Relaxed structures from a DFT study of the aqueous cleavage of the In-O bond of In(OH)2(H2O)-OIn(OH)2(H2O) (a cluster model of In2O3) by HF2⁻ with NH4⁺; 3 further explicit waters, its parts already together

They can include metastable forms and fragments. Learned potentials proposed many of the starting structures.

An intermediate (2 F, 19 H, 2 In, 1 N and 10 O atoms, singlet), relaxed in B3LYP-D4 in a continuum of water:
34
pbc="F F F"
O 0.1 0.302 2.419
In 0.584 -0.833 0.687
O -0.091 -2.777 1.207
O 1.304 -1.563 -1.318
O -1.181 -0.199 -0.398
In -1.114 1.167 -2.09
O -3.154 0.103 -2.631
O -0.086 -0.418 -3.103
O 0.639 2.306 -1.586
F -1.598 2.288 -3.786
F -2.256 2.442 -0.811
N -0.821 2.68 1.484
O 1.85 0.923 0.104
O 2.635 -1.551 1.49
O 1.71 -3.643 2.881
H -0.531 -0.187 2.968
H -1.021 -2.741 1.475
H 2.029 -4.511 2.593
H 1.204 2.394 -2.368
H -3.871 0.719 -2.854
H 0.467 -0.066 -3.816
H 1.164 -2.518 -1.409
H -1.349 3.185 2.202
H 0.757 -1.113 -2.087
H 0.01 3.231 1.246
H 1.366 1.535 -0.609
H -0.511 1.729 1.865
H -1.411 2.574 0.621
H 2.029 1.488 0.871
H -1.841 0.119 0.235
H 0.924 -3.428 2.283
H 2.478 -2.335 2.087
H -3.491 -0.422 -1.886
H 3.079 -0.881 2.034

An intermediate (2 F, 19 H, 2 In, 1 N and 10 O atoms, singlet), relaxed in B3LYP-D4 in a continuum of water:
34
pbc="F F F"
O 0.893 -3.579 -1.256
In 0.52 -1.674 -0.475
O 0.798 -2.006 1.625
O -1.634 -1.61 -0.447
O 0.346 0.47 -0.337
In -0.5 1.555 1.295
O -2.094 -0.043 1.518
O 0.739 0.28 2.679
O -1.115 2.676 2.933
F -1.726 2.556 -0.127
F 2.856 1.41 -0.423
N -2.37 0.598 -1.898
O 2.818 -1.149 -0.623
O 1.348 2.899 0.971
O 0.474 -1.138 -2.8
H 1.086 -4.181 -0.523
H 0.79 -0.692 2.293
H 1.648 -2.441 1.785
H -1.992 -0.735 0.766
H -2.991 0.318 1.438
H 0.344 0.209 3.562
H -2.056 -2.48 -0.494
H -1.722 3.371 2.638
H -2.146 -0.313 -1.407
H -3.359 0.626 -2.161
H 1.234 0.855 -0.509
H -1.799 0.674 -2.745
H -2.147 1.397 -1.254
H 3.205 -1.417 -1.471
H 2.942 -0.151 -0.562
H 2.05 2.375 0.463
H 1.753 3.165 1.812
H 1.134 -1.627 -3.317
H 0.674 -0.2 -2.95

The products' complex (2 F, 19 H, 2 In, 1 N and 10 O atoms, singlet), relaxed in B3LYP-D4 in a continuum of water:
34
pbc="F F F"
O 1.689 -3.448 2.151
In 1.267 -1.564 1.417
O 2.607 -0.333 0.357
O 1.537 -0.375 3.157
O -0.869 -1.061 1.411
In -0.572 1.341 -1.701
O -1.006 1.268 0.393
O -0.733 -0.783 -1.933
O 1.612 1.387 -1.213
F -0.703 3.428 -1.647
F -0.132 1.458 -3.746
N 0.941 2.077 2.144
O 0.803 -2.399 -0.661
O -2.874 1.419 -2.163
O -2.449 -2.193 -0.488
H 1.537 -4.105 1.456
H 3.143 0.171 0.988
H 2.171 1.375 -2.005
H 0.934 -0.654 3.862
H -3.134 2.153 -2.744
H -0.707 -0.989 -2.879
H 2.001 0.667 -0.571
H 1.197 1.161 2.629
H -3.317 -1.765 -0.445
H 0.609 2.762 2.828
H 0.239 -1.737 -1.208
H 1.762 2.457 1.665
H 0.181 1.867 1.438
H -1.911 -1.644 -1.13
H -0.969 -0.107 1.027
H -1.44 -1.611 0.813
H -3.183 0.615 -2.612
H 1.618 -2.543 -1.167
H -1.851 1.705 0.577

The reactants' complex (2 F, 19 H, 2 In, 1 N and 10 O atoms, singlet), relaxed in B3LYP-D4 in a continuum of water:
34
pbc="F F F"
O 1.346 -2.508 -0.602
In 0.691 -0.591 -0.011
O 2.003 -0.28 1.63
O -0.957 -1.521 1.241
O -0.007 1.447 0.348
In -0.95 1.929 2.19
O -1.792 0.187 2.975
O 1.006 1.427 3.197
O -0.942 3.815 2.993
F -2.129 1.618 -1.346
F 0.842 -0.212 -3.692
N 1.415 -2.786 -3.264
O -2.86 2.237 0.961
O -0.835 -0.566 -1.72
O 2.135 0.249 -1.57
H 0.821 -3.183 -0.146
H 1.474 0.71 2.598
H 2.257 -1.119 2.042
H -1.714 -1.8 0.703
H -1.398 -0.02 3.836
H 1.61 2.183 3.254
H -1.326 -0.885 1.955
H -1.707 4.306 2.658
H 1.209 -1.808 -3.593
H 0.707 -3.433 -3.624
H -0.644 1.664 -0.369
H 1.392 -2.768 -2.19
H 2.336 -3.086 -3.598
H -2.661 1.966 -0.005
H -3.58 1.664 1.267
H -0.315 -0.431 -2.56
H -1.414 0.25 -1.627
H 1.698 0.147 -2.48
H 2.288 1.199 -1.446

An intermediate (2 F, 19 H, 2 In, 1 N and 10 O atoms, singlet), relaxed in B3LYP-D4 in a continuum of water:
34
pbc="F F F"
O 0.704 1.388 1.847
In 1.354 -0.594 1.707
O 3.268 -0.791 0.947
O 0.821 -1.667 3.38
O 0.22 -1.121 0.011
In -0.692 0.38 -1.278
O 0.995 1.815 -0.787
O -1.636 1.206 0.6
O -1.879 -2.075 3.032
F -2.374 -0.842 -1.598
F -1.561 1.918 -2.415
N 0.514 -0.396 -3.002
O 3.141 0.367 -1.446
O -2.118 -2.677 0.268
O -2.633 3.46 -0.55
H 0.971 1.838 2.662
H 3.925 -0.426 1.56
H 1.339 -2.486 3.423
H -0.905 -1.966 3.166
H 1.861 1.387 -1.042
H -0.455 -1.801 0.223
H -2.058 2.078 0.392
H -1.978 -2.278 2.08
H -0.881 1.381 1.231
H 1.511 -0.314 -2.763
H 0.356 0.119 -3.872
H 0.318 -1.383 -3.188
H 1.019 1.889 0.204
H 3.977 0.804 -1.665
H 3.286 -0.07 -0.555
H -2.142 -3.575 -0.094
H -2.348 -2.069 -0.48
H -3.598 3.509 -0.632
H -2.323 2.991 -1.365

An intermediate (2 F, 19 H, 2 In, 1 N and 10 O atoms, singlet), relaxed in B3LYP-D4 in a continuum of water:
34
pbc="F F F"
O -0.557 0.919 2.374
In 1.128 1.356 0.901
O 2.439 1.687 -0.743
O -0.476 2.732 -0.015
O 0.39 -0.308 -0.247
In -1.655 -0.866 -0.646
O -1.176 -0.224 -2.814
O -1.778 -1.162 1.471
O 2.206 -0.342 2.021
F -2.375 1.138 -0.532
F -3.556 -1.485 -1.226
N -0.943 -2.983 -1.118
O 0.443 -2.328 2.38
O 1.82 2.767 2.277
O 0.815 1.577 -2.849
H -1.12 0.124 2.069
H 1.361 1.535 -3.647
H 0.65 -3.08 1.806
H -1.265 2.15 -0.251
H -0.428 -1.971 2.043
H -1.167 1.668 2.458
H 1.573 -1.106 2.172
H 2.509 -0.068 2.901
H -2.66 -1.385 1.801
H -1.168 -3.271 -2.074
H -1.382 -3.66 -0.489
H 0.07 -3.074 -1.001
H -0.927 -0.955 -3.402
H -0.154 3.089 -0.858
H 0.916 -0.36 -1.059
H 2.898 2.535 -0.647
H 2.514 3.296 1.857
H 1.463 1.639 -2.079
H -0.407 0.419 -2.835
